Simulation summary

InAlB2P4 (Pmm2), neutral In-on-Al antisite, 32-atom cell
functional: HISS
calculated widest gap near the Fermi level: 1.458 eV
calculated gap between filled and empty levels: 1.458 eV

In2GaAs3 (R3)
functional: HSE06 hybrid DFT
calculated widest gap near the Fermi level: 0.476 eV
calculated gap between filled and empty levels: 0.476 eV

monoclinic YInAl<sub>6</sub>N<sub>8</sub> (Pm), substitutional tin impurity at the aluminum site (SnAl) (site 2 of 6), 1 of 12 replaced
functional: HSE06 hybrid DFT
calculated widest gap near the Fermi level: 2.223 eV
calculated gap between filled and empty levels: 0.000 eV

monoclinic strontium tungstate (C2/c), substitutional rhodium impurity at the tungsten site (RhW), 1 of 4 replaced
functional: PBE0-1/3
remark: doubtful
calculated widest gap near the Fermi level: 3.282 eV